Q: What does DFT (r2SCAN) give for Pb2HgSnTeSe3 (space group Pm) (under 1.5 GPa)?
A: The average DOS within approximately ±0.2 eV of the Fermi level is 0.120 states/eV per atom.

Q: What does DFT-PBEsol give for NaRuO3 (space group P21/m)?
A: The formation energy is -1.22 eV atom⁻¹.

Q: What does DFT (r2SCAN) give for C3H6N8 (space group P-1) (under 0.5 GPa) (remark: doubtful)?
A: The hole conductivity effective mass (directional harmonic mean) is 2.615 m0.

Q: What does hybrid DFT (HSE06) give for Ti2Co4Al3 (space group P-3m1)?
A: The average DOS within approximately ±0.2 eV of the Fermi level is 0.207 states/eV per atom, the spin polarization P close to the Fermi level is 98.20 % and the maximum spin magnetic moment on a single atom is 1.693 μB.

Task: estimate the DFT (r2SCAN) result for HfNb2Pd15Si3 (space group Cmmm).
Answer: volume per atom 15.4 Å^3/atom

Task: estimate the r2SCAN+D3(BJ) result for ScHBrI (space group P3m1).
Answer: electron effective mass 2.38 m0

Task: estimate the hybrid DFT (HSE06) result for HfZrMoTe6 (space group P3m1).
Answer: average DOS within approximately ±0.2 eV of the Fermi level 0.202 states/eV per atom

Q: What does rVV10 give for C2H6Cl5SeTa (space group Cmc21) (sheared by +1.12% between the [001] and [100] axes) (remark: doubtful: the cell may not be fully relaxed)?
A: The hole conductivity effective mass (directional harmonic mean) is 3.519 m0, the energy relative to the unstrained structure is 0.003 meV/atom and the shear stress is 0.037 GPa.

Task: estimate the DFT-PBEsol result for Mg2Sc2Li (space group I4/mmm) (remark: without LO-TO splitting).
Answer: highest phonon wavenumber at q = 0 (without LO–TO splitting) 388 cm^-1

Task: estimate the PET-OMat-S (machine-learned potential) result for Zr2NbB6 (space group R-3m).
Answer: Voigt–Reuss–Hill shear modulus 221.0 GPa, VRH Young's modulus 510.6 GPa, c11 556.6 GPa, c12 57.23 GPa, c13 147.7 GPa and c33 408.1 GPa

Task: estimate the DFT (r2SCAN) result for Hf5Ga6 (space group Cmmm).
Answer: formation energy -0.54 eV atom⁻¹

Q: What does DFT (r2SCAN) give for Rb2MgF2I2 (space group I4/mmm)?
A: The bulk modulus K is 20 GPa.

Q: What does DFT-PBEsol give for RbAsS3 (space group Immm)?
A: The formation energy is -0.47 eV atom⁻¹.

Q: What does PET-OMAD-S (machine-learned potential) give for Rb2PbSe2 (space group Ibam) (remark: without LO-TO splitting)?
A: The highest phonon wavenumber at q = 0 (without LO–TO splitting) is 153 cm^-1.

Task: estimate the PET-OMAD-S (machine-learned potential) result for K2AlGaSe4 (space group P1).
Answer: Voigt–Reuss–Hill shear modulus 8.82 GPa, VRH Young's modulus 22.42 GPa, max. Γ phonon freq. (computed cell) 406.1 cm^-1, E − E(C2 order, 100% unlike pairs) -0.124 meV/atom, ν (Hill average) 0.272 and vL (polycrystal) 2.834 km/s

Q: What does DFT (r2SCAN) give for LiAuCl2 (space group R-3m)?
A: The volume per atom is 21.2 Å^3/atom.